With band alignment in DD-RSH-CAM (as a correction to r²SCAN), we obtain for a Zr₂N₂Se(0001) slab [P3̄m1] (against: water) a DD-RSH-CAM driving force for photocatalytic hydrogen evolution at pH 7 of -0.32 eV, a DD-RSH-CAM driving force for water oxidation at pH 7 of 0.27 eV and a lower of the DD-RSH-CAM driving forces for HER and OER at pH 7 of -0.32 eV.

Calculations on the (11-20) surface of delafossite CuGaO2 [R-3m] (against: water) with band alignment in DD-RSH-CAM (as a correction to r²SCAN) yield a DD-RSH-CAM driving force for photocatalytic hydrogen evolution at pH 7 of 1.32 eV, a DD-RSH-CAM driving force for water oxidation at pH 7 of 0.68 eV and a lower of the DD-RSH-CAM driving forces for HER and OER at pH 7 of 0.68 eV.